formula; space group; theory; remark; result; expt.
In4Ga4Sb3AsBi4; R3m; PBEsol; -; "D_calc 6.419 g/cm^3; mean nearest-neighbour (NN) spacing 2.732 angstrom; cell length a 4.545 angstrom; c-axis length 87.40 angstrom; average distance d_avg from Sb to the 4 nearest atoms 2.757 angstrom; average distance d_avg from As to the 4 nearest atoms 2.668 angstrom"; -
gamma-MoC; P-6m2; PBE; doubtful: it includes the strain energy of another functional's geometry; formation energy from the elements -0.2 eV atom⁻¹; formation enthalpy -8.4 kJ/mol (simple hexagonal, 298 K)